DFT results

compound  symmetry  case  method  remark  result
atomic F on Si-terminated tetragonal WSi2(112) with 12.1 F per nm² preadsorbed  -  1.24 nm² cell  optB88-vdW//rev-vdW-DF2  the same calculation in rev-vdW-DF2 missed its lab check on clean surfaces; the surface itself rearranges; the layer has a lower arrangement that the search missed; the search may have missed a lower arrangement of the layer; may include a further rebuilding of the surface  Ead (negative = bound) -4.84 eV; ΔE_ads relative to the clean surface (positive = weaker adsorption) 0.79 eV
MoN  Pnma  dissolved Li, rich limits set by the pure elements or spontaneous vacancies, ignoring other compounds  PBEsol on r2SCAN geometries  the same calculation in r2SCAN missed its lab check; the perfect host can distort, which makes this less sure; this route is in doubt  equilibrium activation energy Q for diffusion via Mo vacancies in the Mo-rich limit, measured from its lowest-energy site 3.94 eV; equilibrium activation energy Q for diffusion via Mo vacancies in the N-rich limit, measured from its lowest-energy site 2.87 eV
Cl monomer on Ru(10-10)  -  -  r2SCAN+rVV10  this method missed its lab check on barriers; the slab's magnetism may be an artefact  minimum activation energy for surface diffusion by hopping 0.394 eV
cubic strontium titanium trioxide  -  substitutional Li impurity at the Ti site (LiTi)  DFT (r2SCAN)  this charge state isn't settled  local magnetic moment on the Li atom in charge state 0, within its PAW sphere 0.00 μ_B
gas-phase dissociative electron attachment e⁻ + SeCl(NHtBu) → Se(NHtBu)⁻ + Cl  -  -  B2GP-PLYP-D3(BJ)//ωB97X-D3(BJ)  not checked against measurements  thermochemical threshold at 0 K 1.16 eV
clean monoclinic HfO2(001) slab  -  B atom (bonded to 4 H and B; 1.5 Å above the adsorbate-free surface's top heavy atom) of intact adsorbed B2H6, coverage 0.95 per nm²  PBEsol ΔSCF on r2SCAN+rVV10 geometries  its lab check passed, but had no case like this; the surface is metastable, as it has a lower form; at best metastable, as a reacted form is lower; a bond of the surface opens  B 1s binding energy (referenced to the vacuum level of the adsorbate-free surface, calibrated to one measured line) 196.85 eV
a-In–Ga–Zn–O with cation ratio In:Ga:Zn = 2:1:3  -  Zn atom (neighbours O at 1.93, 1.96, 2.00 and 2.01 Å; nearest metal Zn at 2.77 Å; 2.16 Å from the defect) at an O vacancy (charge +2; the missing O was bonded to 2 Ga and 2 Zn; nearest metals Ga at 2.1 Å, Zn at 2.2 Å, Zn at 2.4 Å, Ga at 2.4 Å and Zn at 3.2 Å)  DFT (r2SCAN)  not checked against measurements; a learned potential made the glass; without the cell's charged background, about 0.2 eV higher per unit of positive charge; with the core hole its sign may differ  initial-state Zn 1s core-level shift (CLS) from the mean Zn binding energy in the defect-free film 0.14 eV; Zn 1s BE shift (initial state only, same atom, defective minus pristine) 0.72 eV
c-elemental silicon  -  substitutional Ga atom adjacent to a substitutional Te atom (GaSi–TeSi), charge 0, spin 1/2, about C3v symmetry  DD-PBE0 on HSE06 geometries  the cell is far too small for this state; sensitive to the k-mesh  summed spin population Σρ(Ga) 0.02 electrons; summed spin population Σρ(Si) 0.96 electrons; summed spin population Σρ(Te) 0.03 electrons
a-In–Ga–Zn–O with cation ratio In:Ga:Zn = 1:3:2  -  O atom (bonded to 1 In, 1 Ga and 1 Zn; 3.55 Å from the defect) at an O vacancy holding one H (charge -1; as H on metal; the missing O was bonded to 2 Ga and 2 Zn; nearest metals Ga at 1.8 Å, Zn at 2.2 Å, Ga at 2.4 Å, Zn at 3.3 Å and Ga at 3.6 Å)  DFT (r2SCAN)  such values missed their lab check; a learned potential made the glass; metals trap two of the electrons, and in HSE06 such forms are almost never as stable as charge +1  ¹⁷O quadrupole coupling constant (C_Q) 6.53 MHz; EFG asymmetry parameter η 0.25
cluster of 4 Rh atoms on the bare monoclinic ZrO2(-111) surface  -  lowest form found, unreacted with the surface  HSE06+D3(BJ)//r2SCAN+rVV10  the same calculation in r2SCAN+rVV10 missed its lab check; rests on an intact structure that is metastable against reacting with the surface  Eb = [n E_adatom/slab − E_cluster/slab − (n − 1) E_slab]/n 0.81 eV
hexagonal osmium (Os)  P6_3/mmc  N at an interstitial site (N_i), most stable site, N next to 4 Os, N taken from N2 gas  DFT (r2SCAN)  this method missed its lab check on heats of solution  solution energy E_sol excluding zero-point energy 3.27 eV; ZPE-corrected solution energy 3.34 eV
rock-salt MgO with 1 Hf for Mg and 1 Mg vacancy in 16 formula units  -  lowest arrangement found, stress-free, space group I4/mmm, pseudocubic axes a ≤ b ≤ c  DFT-PBEsol  not checked against measurements  a-axis lattice constant 4.233 Å; lattice constant b 4.233 Å; unit-cell dimension c 4.273 Å; cell volume divided by the number of formula units 19.14 Å3
a-In–Ga–Zn–O with cation ratio In:Ga:Zn = 1:4:1  -  O atom (bonded to 2 Ga and 1 Zn; 3.66 Å from the defect) at an O vacancy holding two H (charge 0; as two H on metals; the missing O was bonded to 3 Ga; nearest metals Ga at 2.1 Å, Ga at 2.3 Å, Ga at 2.9 Å, Zn at 3.0 Å and Ga at 3.2 Å)  HSE06 on r2SCAN geometries  such values missed their lab check; a learned potential made the glass; includes a lasting rearrangement of the glass  ¹⁷O quadrupole coupling constant (C_Q) 5.99 MHz
HCHO* → CH2* + O* on Rh(111) precovered with 3.0 PF3/nm²  -  1.01 nm² cell  harmonic transition-state theory on rev-vdW-DF2  this method missed its lab check on clean surfaces' barriers; any barrier to entering the layer is left out  log10 of the reactive sticking probability at 300 °C, assuming no blocking by the layer -3.5
Si–Si bond rupture in aqueous medium with HF2⁻ as the etching species (silicon represented by the cluster SiF3–SiH2OH)  -  3 further explicit waters, etchant at 1 mol/L, associative path  PBE0-D3(BJ)/SMD//B3LYP-D4  this method missed its lab check  activation free energy at 25 °C (largest rise from the reactants or any earlier minimum) 70.2 kJ/mol; log10 of the Eyring rate constant per bond (s⁻¹) at 25 °C and 1 M etchant 0.5
CuAl2  I4/mcm  randomly placed Ti atoms on Al sites, 6.2 per 100 lattice sites, or 9% of the Al sites  r2SCAN on PBEsol geometries  -  density of states at the Fermi level 0.38 states/(eV atom)
sphalerite (zinc monosulfide)  -  substitutional P impurity at the S site (PS), net spin 1 μB at charge +2 and 0 μB at charge +1  DFT (r2SCAN)  one charge is never the lowest (negative U); the spin is unsure; one charge would lose its carrier to a band; such barriers missed their lab check, and real ones can be far lower  classical barrier to hole trapping by the defect in charge state +1, from configuration-coordinate curves 0.36 eV
H2* → 2 H* on the (110) facet of CoAl, Al/Co-terminated and precovered with 7.7 CH3 per nm²  -  0.91 nm² cell  r2SCAN+rVV10//rev-vdW-DF2  the same calculation in rev-vdW-DF2 missed its lab check on clean surfaces' barriers; it may split as it lands; the slab's lower magnetic state isn't used  intrinsic activation energy of the surface step, from the adsorbed reactant 1.14 eV
bare cubic TaN(100), distorted  -  N atom (bonded to H and 2 C, and to Ta of the surface) of intact adsorbed pyrrole, coverage 0.65 per nm²  r2SCAN ΔSCF on r2SCAN+rVV10 geometries  its lab check passed, but had no case like this; the thin slab distorts; the surface is metastable, as it has a lower form; the slab is probably too thin, so it may be 0.4 eV off  N 1s core-level binding energy relative to EF (calibrated against one experimental peak) 400.01 eV; N 1s chemical shift referenced to the substrate's own N 1s line 1.59 eV; N 1s core-level shift excluding final-state screening, relative to the same line of the substrate 0.23 eV; core-hole screening contribution to the N 1s BE shift relative to the substrate signal 1.36 eV
Ga-O bond-breaking step in the wet etch of Ga(OH)2(H2O)-OSi(OH)3 (cluster model of Ga silicate) by aqueous HF with H3O⁺  -  3 further explicit waters, etchant at 1 mol/L, its parts already together, a path on which the metal first binds the new group  ωB97M-V/SMD//B3LYP-D4  this method missed its lab check; the change with temperature is unreliable; the metal has fewer neighbors than in many solids, so may react far more easily than its film; the metal may hold too few waters; ωB97M-V's barriers on metals are below measured ones; forms with a further bridge, which can be much lower, were left out  activation free energy at 80 °C (largest rise from the reactants or any earlier minimum) 46.6 kJ/mol; decadic logarithm of the Eyring–Polanyi rate per bond in s⁻¹ at 80 °C with the pre-formed etchant complex at 1 mol dm⁻³ 6.0
OH-terminated α-cristobalite SiO2(101) with 4.9 single Si-OH groups per nm²  -  band of the Si-O stretch of OH bonded to Si (mixed with the motion of the slab's own bonds; the higher in wavenumber of 2 such; one mode per cell) at the reacting site after the step O-Ru(C5H5)* + H2O → O-Ru(OH)* + CpH (earlier: RuCp2 binds at O-H and loses Cp as CpH), 1.6 nm² cell  rev-vdW-DF2  the product may have lower forms  average length of the stretching bonds 1.606 Å
GaSb (space group F-43m) doped with 2.7×10²⁰ cm⁻³ Ge occupying 1.56% of the Sb sublattice  -  periodic array of neutral dopants, at the undoped r2SCAN+rVV10 lattice, no spin-orbit coupling  TASK on r2SCAN geometries  the same calculation in HSE06 missed its lab check  calculated bandgap shift of the undoped host with the same number of holes and a uniform compensating background 0.000 eV; absorption-edge blueshift for the pristine host with as many holes and a uniform compensating background 0.321 eV; Drude effective mass of the pure host with as many valence-band holes on a homogeneous negative background 0.293 mₑ; unscreened plasma frequency ħω_p (undoped host, same hole density, compensating jellium) 1.14 eV
non-crystalline TiO2  -  reaction Ti-O + CH3OH → Ti-OCH3 + H-O of one molecule with one Ti-O bond, at one 1.93 Å bond picked for a low product, with the attacked Ti bonded to 5 O, and the leaving O to 2 Ti at an angle of 155° to the bond  transition-state theory on r2SCAN+rVV10  not checked against measurements; a learned potential made the glass; other bonds change too; the search is unsure in glasses with a metal; the attacked bond doesn't fully break; includes a lasting rearrangement of the glass; no tunnelling or back reaction  reaction rate per bond at 400 °C in equilibrium with a gas reservoir at 1 bar (log10 of the value in s⁻¹) -4.1; reaction rate per bond at 900 °C in equilibrium with a gas reservoir at 1 bar (log10 of the value in s⁻¹) -0.8
3C-carborundum  F-43m  substitutional Fe impurity at the Si site (FeSi), 3C polytype, charge -1, spin 5/2, about Td symmetry, nucleus: Si with 4 C at 1.85 to 1.89 Å, 3.08 Å from the atom with the most spin, mean of 12 alike  DD-PBE0 on HSE06 geometries  the isotropic part lacks core polarization  isotropic ²⁹Si hyperfine parameter A_iso -4.39 MHz; silicon-29 dipolar hyperfine coupling constant (A∥ − A_iso)/2 -0.58 MHz